Computed values

compound; symmetry; case; functional; remark; result
NbSn₂TiSe₃S₅; Pm, No. 6; -; rev-vdW-DF2; -; volume per atom 23.0 Å3/atom
Bi₂SnAgTe₄; P2/m, No. 10; pressure: 2 GPa; r²SCAN-L; -; volume per atom 30.3 Å3/atom
CrZn3; I4/mmm; -; HISS; -; volume per atom 15.2 Å3/atom
RhV₃Ta₂; R3̄m, No. 166; -; PBEsol; -; "C33 393.3 GPa; C44 85.71 GPa; Poisson's ratio from the Hill-averaged bulk and shear moduli 0.332; aggregate compressional wave velocity VP 5.494 km s⁻¹; polycrystalline transverse sound velocity 2.755 km s⁻¹; Debye temperature from elastic wave velocities 375.6 K"
CoTaZrSi₂; I4̄m2, No. 119; -; MS0; doubtful: it includes the strain energy of another functional's geometry; ΔEf -0.37 eV per atom
AgF (silver monofluoride); -; free-standing 2D crystal, under an in-plane biaxial strain of -2%; HSE06; -; calculated minimum direct band gap 2.742 eV
MoIr3Co2; C2/m; -; PBEsol; -; "electronic density of states near the Fermi level (within about 0.2 eV) 1.085 states/eV per atom; spin polarization ratio near the Fermi energy -21.01 %; shear modulus (VRH average) 167.8 GPa; Young's modulus (Voigt–Reuss–Hill average) 426.7 GPa; largest local magnetic moment (spin contribution) 0.980 μ_B; Poisson's ratio from the Hill-averaged bulk and shear moduli 0.272"
Ta2Nb4As3N3; Cm; -; PBEsol; -; electronic density of states near the Fermi level (within about 0.4 eV) 0.282 states/eV per atom
Sc2Bi2Sb2Te9; Cm; -; LDA; -; calculated minimum direct band gap 0.765 eV
TiCoY₂O₆; R3̄, No. 148; -; PBEsol+SOC; doubtful; net magnetic moment μ 0.18 μB/atom
In₂CS; I4̄2d, No. 122; -; HSE06; -; calculated band gap 1.55 eV
W₃Si₅C₈; P3m1, No. 156; -; SevenNet-l3i5 (machine-learned potential); -; volume per atom 11.3 Å3/atom